Simulation summary

Calculations on gaseous RhCl2Br (name: bromodichlororhodium) with B2GP-PLYP-D3(BJ)//ωB97X-D3(BJ) (remark: a ground state's spin is unsure) yield a S–T gap E_triplet − E_singlet (without ZPVE) of 0.11 eV and an electronic energy of the quintet relative to the singlet of 0.41 eV. With RPBE//r2SCAN+rVV10, we obtain for the etch step (*N)3Si(NH2) + HF(g) → (*N)3SiF + NH3(g) (HF replacing NH2) on β-Si₃N₄(101̄0) slab capped with 4.5 NH₂/nm² and 4.5 NH/nm² (in-plane cell area of 1.32 nm²) (remark: r2SCAN+rVV10 missed its lab check on barriers; a higher saddle may lie on the way; the saddle covers only a later part of the step) an activation energy from the adsorbed state of 1.32 eV and a barrier height relative to the separated reactants of 0.80 eV. Calculations on the reaction Ni(Me-amd)* → Ni* + Me-amd* on Al/Ni-terminated NiAl(110) precovered with 5.3 Al(CH3) per nm² (0.94 nm² cell, Me-amd: N,N'-dimethylacetamidinate) with harmonic transition-state theory on rev-vdW-DF2 (remark: this method missed its lab check on clean surfaces' barriers; an adsorbed state may be short-lived; the saddle has no imaginary mode on a rigid slab) yield a base-10 logarithm of the forward reaction rate constant in s⁻¹ at 200 °C of 7.3, a base-10 logarithm of the forward reaction rate constant in s⁻¹ at 300 °C of 8.2, a base-10 logarithm of the forward reaction rate constant in s⁻¹ at 400 °C of 8.9 and a 300 °C reverse rate constant per site at unit coverages, log10(k/s⁻¹) of 3.9. Calculations on the reaction TaCp(CO)2* → TaCp(CO)* + CO* on Al-terminated Al3Ta(110) with rev-vdW-DF2 (remark: this method missed its lab check) yield an Ea from the adsorbed reactant of 0.55 eV. Calculations on a surface Al atom (bonded to 3 O, and to N of the adsorbate; 0.5 Å above the adsorbate-free surface's top heavy atom) beside reacted Ta(NMe2)5 (split into C8H24N4Ta (on Al and O) and C2H6N (on Al)) on pristine α-Al₂O₃(0001) (areal coverage of 0.73 per square nanometer) with PBEsol ΔSCF on r2SCAN+rVV10 geometries (remark: its lab check passed, but had no case like this; other products may be lower) yield an Al 2p3/2 core-level shift with respect to the substrate line of -1.22 eV. Calculations on the reaction cyclo[C(CH2CH3)(Si)CHCHCHCH]* → (EtCp)* + Si* on Si-terminated IrSi(011) (axes b < a < c) with RPBE//rev-vdW-DF2 (remark: not checked against measurements) yield a ΔE of reaction with adsorbates at infinite separation of -0.13 eV. With optB88-vdW//rev-vdW-DF2, we obtain for the reaction SiH2* → SiH* + H* on Si-terminated Mo5Si3(110) (remark: the same calculation in rev-vdW-DF2 missed its lab check) an Ea from the adsorbed reactant of 0.39 eV. With LAK on r2SCAN geometries, we obtain for an O atom (bonded to 2 In and 2 Ga; 2.81 Å from the defect) at an O vacancy holding two H (charge 0; as two H on metals; the missing O was bonded to 3 In and 1 Ga; nearest metals Ga at 1.9 Å, In at 2.3 Å, In at 2.4 Å, In at 2.8 Å and In at 3.6 Å) in InGaZnO₄ in a low-density amorphous state at 5.53 g/cm³ (remark: such values missed their lab check; a learned potential made the glass; includes a lasting rearrangement of the glass) an oxygen-17 quadrupolar coupling C_Q of 3.34 MHz. Calculations on dissociation of cyclic CH(SiH₃)CHCHCHCH* into (Cp)* + SiH₃* on Si-terminated TaSi₂(101̄2) with harmonic transition-state theory on rev-vdW-DF2 (remark: this method missed its lab check on barriers; an adsorbed state has a lower form, perhaps behind a barrier) yield a base-10 logarithm of the forward reaction rate constant in s⁻¹ at 200 °C of 10.7, a base-10 logarithm of the forward reaction rate constant in s⁻¹ at 300 °C of 11.1 and a base-10 logarithm of the forward reaction rate constant in s⁻¹ at 400 °C of 11.4. With r2SCAN, we obtain for a Zn atom (bonded to 5 O at 1.92 to 2.25 Å) in amorphous In-Ga-Zn oxide (In:Ga:Zn = 4:2:3) (defect-free, quenched sample 6) (remark: such values missed their lab check; a learned potential made the glass) a ⁶⁷Zn NMR quadrupolar coupling parameter C_Q of -16.7 MHz and an electric field gradient asymmetry parameter of 0.66. Calculations on the aqueous conversion of [NbO(C5H7O2)(OH)2(H2O)] (distorted octahedral, singlet, ligand bound by 2 carbonyl O) to [NbO(C5H7O2)(OH)2] (square pyramidal, singlet, ligand bound by 2 carbonyl O) (balanced by liquid water; ligand, in any protonation state: acetylacetonate) with ωB97M-V/SMD//B3LYP-D4 with no outer waters (remark: not checked against measurements) yield a standard ΔG at 25 °C of 12.1 kJ mol⁻¹. With transition-state theory on ωB97M-V//r2SCAN+rVV10, we obtain for the reaction WF6 → WF5* + F* (opening one of the surface's Si-O bonds) on methylated amorphous SiO2 (a model of SiOCH), with 2.8 Si-CH3 and 1.4 OH per nm² (1.45 nm² cell, gas at 10 Pa) (remark: r2SCAN+rVV10 missed its lab check on sticking probabilities; one patch of a glass that a learned potential made; the product can fall back, so it assumes a further step that takes 1 s; the slab may have a lower form; with estimated vibrations) a log10 of the site-normalised net rate (s⁻¹) at 150 °C, parallel reactions not considered of -15.3, a log10 of the site-normalised net rate (s⁻¹) at 250 °C, parallel reactions not considered of -15.0, a log10 of the site-normalised net rate (s⁻¹) at 350 °C, parallel reactions not considered of -14.8 and a log10 of the site-normalised net rate (s⁻¹) at 450 °C, parallel reactions not considered of -14.6.